According to GGA-PBEsol, Mn replacing Fe (Mn_Fe) in Fe2TiO5 (ferric titanate) [C2/c, no. 15] (substitution level 1/8) has a substitution energy of -1.1 eV.
At the HSE level, Li replacing Mg (Li_Mg) in Mg2MnO3 [C2/m, no. 12] (substitution level 1/8) shows a substitution energy of 1.6 eV.
According to SG4, W substituting for Au in δ-AuSn [P63/mmc] (1 in 16) (remark: doubtful: it includes the strain energy of another functional's geometry) has a substitution energy of 2.5 eV.
According to MACE-MPA-0 (machine-learned potential), Au substituting for Zn in AgCuZnSnTe4 [I-4] (1 in 5) has a substitution energy of 0.8 eV.
At the r2SCAN+rVV10 level, Fe substituting for Rh in V7Rh [Im-3m] (1 in 4) shows a substitution energy of 1.2 eV.
According to GGA-PBEsol, Pd replacing Ga (Pd_Ga) in GaP (gallium(III) phosphide) (substitution level 1/27) (remark: doubtful) has a substitution energy of 1.4 eV.
According to HSE, Ti substituting for Mo in MoN [P3m1] (1 in 18) has a substitution energy of -3.9 eV.
According to MS0, Pd replacing Ir (Pd_Ir) in Y4RuIr [C2/c, no. 15] (substitution level 1/4) (remark: doubtful: it includes the strain energy of another functional's geometry) has a substitution energy of 0.0 eV.
At the GGA-PBEsol level, Re replacing Ti (Re_Ti) in Ti2Ag [I4/mmm, no. 139] (substitution level 1/18) shows a substitution energy of 0.6 eV.
At the LAK level, Sc replacing Zr (Sc_Zr) in ordered Hf0.5Zr0.5Al2 [F-43m, no. 216] (substitution level 1/4) (remark: doubtful: it includes the strain energy of another functional's geometry) shows a substitution energy of 0.3 eV.
According to OFR2, a Bi dopant on an Ir site in A15 Cr3Ir (1-in-8 replacement) (remark: doubtful: it includes the strain energy of another functional's geometry) has a substitution energy of 2.8 eV.
According to r2SCAN+SOC, Zn substituting for Mo in MoAl5 [R-3c] (1 in 8) has a substitution energy of 3.0 eV.